amorphous InGaZnO4, O atom (bonded to 2 Ga and 1 Zn; 3.94 Å from the defect) at an O vacancy (charge 0; the missing O was bonded to 3 In and 1 Zn; nearest metals In at 1.5 Å, In at 2.0 Å, In at 2.4 Å, Zn at 2.5 Å and Zn at 3.1 Å) by r2SCAN (remark: not checked against measurements; a learned potential made the glass; with the core hole its sign may differ) -> O 1s BE shift (initial state only) vs. mean O BE of the defect-free film -0.60 eV, ΔEB(O 1s, initial state) with respect to the same site in the defect-free cell -0.01 eV
α-cristobalite SiO2(101) with a single-silanol density of 4.9 nm⁻², band of the scissor of SiH2 bonded to two O (one mode per cell) at the reacting site after the step O-SiH3* + H2O → O-SiH2(OH)* + H2 (earlier: SiH3(NiPr2) binds at O-H and loses NiPr2 as HNiPr2), cell area 1.6 nm² by rev-vdW-DF2 (remark: not checked against measurements; the product may have lower forms) -> IR intensity per cell with the field normal to the surface 51 km/mol